First-principles data

An O atom (bonded to 3 Ga and 1 Zn; 3.45 Å from the defect) at an O vacancy holding one H (charge -1; as H on metal; the missing O was bonded to 2 In and 1 Ga; nearest metals Ga at 1.7 Å, In at 1.8 Å, In at 2.2 Å, Ga at 3.3 Å and Zn at 3.5 Å) in amorphous InGaZnO₄ generated with a cooling rate of 3 K/ps was studied in DFT (r2SCAN) (remark: such values missed their lab check; a learned potential made the glass; it may ionize in a larger cell; metals trap two of the electrons, and in HSE06 such forms are almost never as stable as charge +1), where its C_Q(¹⁷O) equals 2.22 MHz and its η_Q equals 0.43.